Calculated properties

compound & system & functional & remark & result \\
\hline
(N2)_i in a-InGaZnO4 & void-adjacent site where it sits as molecular N2 in charge state 0, one N bonded to In at 2.54 Å and the other to no metal, E_F at the CBM, relative to N2 gas & HSE06 (relaxed in HSE06) & a learned potential made the glass; not checked against measurements; without dispersion; one site in one model & defect formation energy E^f[X^q] for q = 0 1.60 eV \\
H adatom on Mo(110) precovered with 5.3 CH3 per nm² & simulation cell of 1.12 nm² in the surface plane & RPBE//rev-vdW-DF2 & the same calculation in rev-vdW-DF2 missed its lab check on clean surfaces & E_f [reference species: H2(g)] -0.49 eV; change in E_ads with respect to the pristine surface (positive = less strongly bound) 0.09 eV \\